r2SCAN predicts that Si: the Si(001) surface with 1 Ge, 1 P and 3 H added, structure 993d68 has a total energy change from the initial state of -0.37 eV.